Computed values

When PdSi3P2 (space group P1) is calculated with HSE06 with spin–orbit coupling, the undoped electrical conductivity over relaxation time at room temperature is 0.0017 ×10¹⁸ per Ω m s, the undoped electrical conductivity over relaxation time at 600 K is 0.17 ×10¹⁸ per Ω m s and the undoped electrical conductivity over relaxation time at 900 K is 1.0 ×10¹⁸ per Ω m s.
When AgBO<sub>2</sub> (space group I-42d) is calculated with r²SCAN, the phonon cutoff frequency is 1014 cm-1, the maximum longitudinal phonon frequency at the Gamma point is 999 cm-1, the ⟨ω<sub>ph</sub>⟩ is 461 cm-1, the θ<sub>D</sub> (from mean phonon frequency) is 885 K, the largest gap in the vibrational density of states (VDOS) is 32 cm-1 and the zero-point vibrational energy (ZPVE) is 85.8 meV per atom.
When YPdAuSi2 (space group I-4m2) is calculated with r²SCAN, the high-energy cut-off of the phonon spectrum is 58 meV.
We ran r2SCAN with spin–orbit coupling on negative charge carriers (e⁻) in Ga<sub>2</sub>SnSe<sub>4</sub> (space group Cccm) and found that its Seebeck coefficient at 600 K and a carrier concentration of 1e+18 cm⁻³ is -622 μV K⁻¹, its Seebeck coefficient at 600 K and a carrier concentration of 1e+19 cm⁻³ is -425 μV K⁻¹, its Seebeck coefficient at 600 K and a carrier concentration of 1e+20 cm⁻³ is -238 μV K⁻¹ and its Seebeck coefficient at 600 K and a carrier concentration of 1e+21 cm⁻³ is -88 μV K⁻¹.
When negative charge carriers (e⁻) in Mg<sub>2</sub>Pt<sub>3</sub>O<sub>8</sub> (space group C2/m) is calculated with HSE06 with spin–orbit coupling, the Seebeck coefficient at 900 K and a carrier concentration of 1e+18 cm⁻³ is -778 μV K⁻¹, the Seebeck coefficient at 900 K and a carrier concentration of 1e+19 cm⁻³ is -580 μV K⁻¹, the Seebeck coefficient at 900 K and a carrier concentration of 1e+20 cm⁻³ is -382 μV K⁻¹ and the Seebeck coefficient at 900 K and a carrier concentration of 1e+21 cm⁻³ is -183 μV K⁻¹.
When MgFeTi<sub>4</sub>O<sub>10</sub> (space group Amm2) (at 300 K) is calculated with r2SCAN+U, the lattice contribution to the thermal conductivity along a within one grain of size 100 nm is 4.2 W/m-K, the lattice contribution to the thermal conductivity along b within one grain of size 100 nm is 5.5 W/m-K and the lattice contribution to the thermal conductivity along c within one grain of size 100 nm is 4.5 W/m-K.
We ran r2SCAN+U on Na<sub>3</sub>Mn(CO<sub>3</sub>)(PO<sub>4</sub>) (space group P2<sub>1</sub>/m) and found that its E<sub>hull</sub> is 0.0 meV per atom and its crystal density is 3.00 g/cm^3. In the lab, it shows a density of 2.98 g/cm³ (sidorenkite, single crystal, calculated from X-ray cell).
When Tl<sub>2</sub>CS<sub>3</sub> (space group C2/c) is calculated with r2SCAN+rVV10, the phonon cutoff frequency is 919 cm-1, the maximum longitudinal phonon frequency at the Gamma point is 919 cm-1, the ⟨ω<sub>ph</sub>⟩ is 241 cm-1, the θ<sub>D</sub> (from mean phonon frequency) is 463 K, the largest gap in the vibrational density of states (VDOS) is 373 cm-1 and the zero-point vibrational energy (ZPVE) is 44.8 meV per atom.
We ran r²SCAN on LiP<sub>5</sub> (space group Pna2<sub>1</sub>) (remark: signs depend on the cell's orientation) and found that its r<sub>33</sub>^el is -0.48 pm/V, its r<sub>42</sub>^el is -0.02 pm/V, its r<sub>51</sub>^el is -0.03 pm/V, its r<sub>23</sub>^el is -0.03 pm/V and its r<sub>13</sub>^el is -0.03 pm/V.
When p-type carriers in La<sub>3</sub>TiAs<sub>5</sub> (space group P6<sub>3</sub>/mcm) is calculated with r2SCAN with spin–orbit coupling (remark: The undoped crystal's own electrons and holes change the coefficient by 10 μV/K or more up to 10²¹ per cm³ at 300 K, up to 10²¹ at 600 K and up to 10²¹ at 900 K, and the second set's often at heavier doping and lower temperature too. Those values hang on the overlap, and on giving electrons and holes the same relaxation time. r2SCAN can close a real gap. HSE06 gives these bands no gap), the Seebeck coefficient at 900 K and a carrier concentration of 1e+18 cm⁻³ is 27 μV K⁻¹, the Seebeck coefficient at 900 K and a carrier concentration of 1e+19 cm⁻³ is 27 μV K⁻¹, the Seebeck coefficient at 900 K and a carrier concentration of 1e+20 cm⁻³ is 26 μV K⁻¹ and the Seebeck coefficient at 900 K and a carrier concentration of 1e+21 cm⁻³ is 21 μV K⁻¹.
We ran r2SCAN+U on PrCrO<sub>3</sub> (space group Pnma) (at 300 K) and found that its median phonon MFP for thermal transport is 93 nm, its median heat-carrier speed is 3.4 km s⁻¹ and its median τ<sub>ph</sub> (heat carriers) is 23 ps.
We ran r2SCAN+rVV10 on VOF3 (space group P21/c) and found that its pressure coefficient of the highest-frequency mode is -1.1 cm-1/GPa, its mode gamma of the highest-energy phonon is -0.02, its minimum of −∂ln ω<sub>i</sub>/∂ln V over modes with ω<sub>i</sub> ≥ 50 cm-1 is -0.66 and its bulk modulus B is 21 GPa.